Calculations on a NpB12(001) slab [Fm-3m] (11.1 Å film) with v2-sregTM yield a total magnetic moment per atom of 0.28 μB per atom.
With DFT-HSE06, we obtain for the point defect V_Se^× (next to 3 Bi) in a sheet of BiAsSe3 (45-atom cell) a CBM depth below vacuum of 4.67 eV.
Calculations on a CsNaPtAs2(100) slab [Cmcm] (10.2 Å film) with r2SCAN+D3(BJ) yield a CBM depth below vacuum of 1.55 eV.
With DFT-HSE06, we obtain for a CaHgI2(11-20) slab [R-3m] (19.7 Å film) an ionization potential of 6.01 eV.